DFT results

formula, space group, case, functional, remark, result
the aqueous equilibrium [MoOCl2(H2O)3] + Cl⁻ + H⁺ ⇌ [MoCl3(OH)(H2O)2] + H2O, -, -, PBE0-D3(BJ)/SMD//B3LYP-D4 with 12 explicit outer waters, "not checked against measurements, and ωB97M-V/SMD's mean absolute error on binding constants is 1.8 log units", log_10 K (25 °C) 0.3
gaseous TaEtCl⁻, -, anion of: chloro(ethyl)tantalum, ωB97M-V//ωB97X-D3(BJ), a ground state's spin is unsure, ground-state multiplicity 3
the gas-phase ion-pair formation e⁻ + InMe(tBu) → InMe⁻ + tBu⁺ + e⁻, -, -, CCSD(T)//ωB97X-D3(BJ), not checked against measurements, thermochemical threshold at 0 K 7.34 eV
alpha-quartz SiO₂, P3₂21, "Cu at an interstitial site complexed with C substituting for Si, charge 0, spin 1/2, about C2 symmetry, nucleus: Cu with 2 O at 1.78 Å and 1 C at 1.91 Å, part of the defect and with the most spin", DD-PBE0 on HSE06 geometries, not checked against measurements, ⁶³Cu quadrupole coupling constant CQ -38.6 MHz
reaction Ir(C2H4)2(acac)(g) + AlH3(N(CH3)3)(g) → Ir(s) + AlH2(acac)(g) + N(CH3)3(g) + 2 C2H4(g) + 1/2 H2(g), -, acac: acetylacetonate, ωB97M(2) with measured sublimation enthalpies, the same calculation in ωB97M-V missed its lab check, reaction enthalpy ΔH at T = 298 K -0.91 eV
zirconium at the coincidence-lattice interface of copper (111) with the nitrogen-terminated (111) face of TiN, -, "1 solute per 0.66 nm², 4:3 surface unit cell match, twist angle 30°, TiN strain -2.4% and -2.4%", r2SCAN meta-GGA, "not checked against measurements; an idealized interface, with no sites tried inside the TiN; the two sides sheared, so it depends on the coverage", "surface segregation energy, substitutional solute in bulk Cu to the Cu fracture surface, negative if bound -0.36 eV"
"ZrO₂ (monoclinic, (010) orientation) between TiN(001) electrode layers", -, model's 3 Zr atoms bonded to six O and one N in the monoclinic ZrO2(010) in a stack, PBEsol on r2SCAN geometries, "atoms' shifts narrowly missed their lab check; one small model of the interface; the stack has a lower, rebuilt form; the stack's own moments are left out; the shift's zero is unsure by a few tenths of an eV", "mean ΔEB(Zr 3d) (initial state, relative to mean EB at 3–5.5 Å from the metal in monoclinic ZrO₂(010)) -0.12 eV; minimum Zr 3d initial-state CLS relative to the average binding energy 3 to 5.5 Å from the metal in m-ZrO₂(010) -0.15 eV; initial-state shift of the zirconium 3d binding energy (highest value, relative to the mean in monoclinic ZrO₂(010) at 3–5.5 Å from the metal) -0.09 eV"
gaseous RhBr2, -, -, PBE0-D3(BJ), -, energy of the BS doublet above the quartet 32.6 kJ mol⁻¹
"Zn-Ti co-doped h-BN-like AlN (12.5% Zn, 12.5% Ti of cation sites), constrained to be planar", -, "σ = 0, single SQS configuration, Al₃₆Zn₆Ti₆N₄₈", r2SCAN meta-GGA, not checked against measurements, lattice parameter a 3.333 Å; c-axis lattice parameter 4.227 Å
bare tungsten(110), -, "methoxo(methyl)bis(methylcyclopentadienyl)hafnium adsorbed on a full inhibitor layer of aniline (bound by aniline → C6H6N* + ½ H2; 2.0 per nm²), 10 Pa gas pressure, 1.48 nm² cell", transition-state theory on rev-vdW-DF2//r2SCAN+rVV10, not checked against measurements; with estimated vibrations, "log10 θeq of the intact molecule at 250 °C, neglecting reactions -6.8"
reaction Ti(N(CH3)2)2Cl* → Ti(N(CH3)2)Cl* + N(CH3)2* on Al-terminated Al3Ti(110), -, -, harmonic transition-state theory on rev-vdW-DF2, this method missed its lab check on barriers, log10 of the forward rate constant in s⁻¹ at 200 °C 3.9; log10 of the forward rate constant in s⁻¹ at 300 °C 5.5; log10 of the forward rate constant in s⁻¹ at 400 °C 6.6
gas-phase elimination of an atomic chlorine anion from TiF₂Cl₂⁻ to leave TiF₂Cl, -, -, ωB97M-V//ωB97X-D3(BJ), not checked against measurements, 0 K dissociation energy 2.85 eV
"HfO₂:Zr in the polar orthorhombic phase at 75% cation substitution, the dopants filling adjacent (100) cation planes in turn", -, "Zr₂₄Hf₈O₆₄ periodic cell, no epitaxial constraint, relaxed lattice", DFT-LDA, -, lattice parameter a 5.206 Å; lattice constant b 5.006 Å; c-axis lattice parameter 5.022 Å
TiCpNCl adsorbed on N/Ti-terminated TiN(100), -, -, r2SCAN+rVV10//rev-vdW-DF2, the same calculation in rev-vdW-DF2 missed its lab check, "formation energy relative to Ti(s), CH₄(g), HCl(g), NH₃(g) and H₂(g) 2.00 eV"
reaction CH₃CH(C)NCHCNCCH₂* + O* → CH₃CH(C)NCHCNCCH* + OH* on the Ni(111) surface, -, -, r2SCAN+rVV10//rev-vdW-DF2, the same calculation in rev-vdW-DF2 missed its lab check; its magnetic state may differ from rev-vdW-DF2's, activation energy Ea (reference: reactants adsorbed separately) 0.85 eV
non-crystalline ZrSiO₄, -, "reaction Zr-O + H2O → Zr-OH + H-O of one molecule with one Zr-O bond, breaking one 2.07 Å bond, chosen for its low saddle-point energy, between an attacked Zr with 5 O ligands and a leaving O linking 3 Zr at 99° and 155° to the bond", r2SCAN+rVV10, this method missed its lab check on reaction energies; a learned potential made the glass; other bonds change too; the search is unsure in glasses with a metal; the attacked bond doesn't fully break, change in Gibbs free energy on reaction at 1 bar per gaseous species and 25 °C -0.68 eV; change in Gibbs free energy on reaction at 1 bar per gaseous species and 400 °C -0.04 eV; change in Gibbs free energy on reaction at 1 bar per gaseous species and 900 °C 0.77 eV
the reaction CH2CHCH2O* + O* → CH2CHCHO* + OH* on Ru(0001), -, -, RPBE//rev-vdW-DF2, -, activation energy Ea (reference: reactants adsorbed separately) 1.66 eV
clean α-Al₂O₃(0001) surface, -, "Cl atom (bonded to Al of the surface) of reacted Si2Cl6 (split into Cl5Si2 (on Al and O) and Cl (on Al)), 0.73 nm⁻² coverage", r2SCAN on r2SCAN+rVV10 geometries, other products may be lower, Bader atomic charge q(Cl) in the electronic ground state -0.78 e; Bader charge of Cl with the core hole (hole charge included) -0.01 e; gain in QTAIM electron population of the adsorbate due to the core hole (exaggerates the charge transfer) 0.15
"amorphous multicomponent oxide with In, Ga and Zn cations in a mole ratio of 5:1:6", -, "O atom (bonded to 1 Ga and 3 Zn at 1.86 to 2.09 Å), defect-free, melt-quenched sample 1", r2SCAN with semicore states, such values missed their lab check; a learned potential made the glass, ¹⁷O quadrupolar coupling constant C_Q -2.44 MHz
Ru/a-W₂C/Ru junction with an approximately 10 Å film of melt-quenched W₂C between hcp Ru(0001) slabs, -, "small samples, N = 3, lowest-energy one taken, film stack named from the bottom layer upward, close-packed directions parallel", r2SCAN + Landauer transport, this method missed its lab check on sharp joins of pure metals; a learned potential made the glass; the film has reacted with the leads, resistance–area product (RA) 2.26 fΩ m²; average electron reflection coefficient 79.3 %; Landauer conductance per unit cross-sectional area 0.3509 ×10¹⁵ S/m²
ZnGaInO₄, P2/m, "In vacancy complexed with W substituting for In, Ga and Zn ordered in rows, charge +2, spin 1, on the In site with 6 O at a mean 2.19 Å and the In site with 6 O at a mean 2.19 Å, about C2 symmetry", DD-PBE0 on HSE06 geometries, -, total gallium spin population 0.00 electrons; total indium spin population -0.02 electrons; total oxygen spin population 2.00 electrons; total tungsten spin population 0.00 electrons; total zinc spin population 0.02 electrons
As_S in free-standing monolayer GaS, -, -, HSE06 hybrid DFT, such values missed their lab check, charge-state transition level (0/-) referenced to the VBM 1.33 eV; charge-state transition level (0/-) under the CBM 1.91 eV; CTL (0/-1) w.r.t. vacuum -5.45 eV
gas-phase dissociative ionization e⁻ + GaCl(OEt) → Ga(OEt)⁺ + Cl + 2 e⁻, -, -, B2GP-PLYP-D3(BJ)//ωB97X-D3(BJ), not checked against measurements, thermochemical threshold at 0 K 11.11 eV
Nb(CO)₄ adsorbed on the Si-terminated NbSi₂(10-12) surface, -, -, r2SCAN+rVV10//rev-vdW-DF2, the same calculation in rev-vdW-DF2 missed its lab check; the surface itself rearranges, "formation energy taking Nb(s), CH₄(g), H₂O(g) and H₂(g) as the reference states 6.65 eV"
clean rutile SnO₂(110) surface, -, "ligand transfer O* + SO2Cl2 → O-SO2Cl* + Cl*, which hands Cl to a top Sn atom (originally bonded to 5 O), 1.29 nm² surface cell", r2SCAN+rVV10, sensitive to the slab's thickness, "r(Cl-Sn) at the TS, bond formed 2.56 Å; r(S-O) at the TS, bond formed 2.10 Å; S-Cl separation at the saddle point (bond broken in the reaction) 2.45 Å; lower limit of the imaginary vibrational frequency at the transition state 125 cm^-1"
gas-phase reaction Ti(OEt)4 → TiH(OEt)3 + MeCHO, -, -, CCSD(T)//PBE0-D3(BJ), not checked against measurements; the saddle lies below the separated products, one-step enthalpic barrier at 298 K 205.7 kJ mol⁻¹
hydroxylated β-Ga₂O₃(010) with a terminal-OH coverage of 5.8 per nm² and a bridging-OH coverage of 5.8 per nm², -, "reaction O-H* + SnMe4 → O-SnMe3* + CH4 (first ligand exchange), 1.37 nm² surface cell", rev-vdW-DF2//r2SCAN+rVV10, r2SCAN+rVV10 missed its lab check on barriers, "activation barrier from the adsorbed state 1.36 eV; ETS − E(separated reactants) 0.87 eV; backward barrier from the adsorbed products 2.00 eV; overall reaction barrier, maximum energy rise from any state to a subsequent state, including product desorption 1.36 eV"
LaRhGe3, I4mm, r2SCAN structure, PBEsol + Boltzmann transport with a constant mean free path, the same calculation in r2SCAN missed its lab check, nH(295 K) from the magnitude of the mean Hall coefficient 3.01 ×10²² cm⁻³; ratio of Hall mobility to mean free path (in nm) at 295 K 1.07 cm² V⁻¹ s⁻¹
Cr3Si-type OsMo₃, -, at the r2SCAN equilibrium geometry, LAK + Boltzmann transport with a constant mean free path, the same calculation in r2SCAN missed its lab check; the mean Hall coefficient's sign depends on the scattering that is assumed, "ordinary Hall effect (OHE) coefficient at 295 K (weak field, negative for electrons) 0.225 ×10⁻¹⁰ m³/C"
TiO₂ (bulk), I41/amd, etch reaction TiO2(s) + 4 Hhfac(g) → Ti(hfac)4(g) + 2 H2O(g), ωB97M-V//r2SCAN+rVV10, only r2SCAN+rVV10 has a lab check's verdict, energy change of the overall reaction per etched atom 0.11 eV
bare Co(0001), -, "F atom (in F5Mo; bonded to Mo, and to Co of the surface; F-Mo 2.04 Å, F-surface Co 2.02 Å; one of 2 alike) of reacted MoF6 (split into F5Mo (on Co) and F (on Co)), coverage 1.19 per nm²", PBEsol ΔSCF on r2SCAN+rVV10 geometries, "its lab check passed, but had no case like this; other products may be lower", "binding energy of the F 1s photoemission line (zero at the Fermi level, calibrated using one measured line) 683.71 eV"
monoclinic ZrO₂, P2₁/c, Rh substituting for Zr, DD-RSH-CAM, a further charge may be stable, q_min (lowest stable charge state) -3 e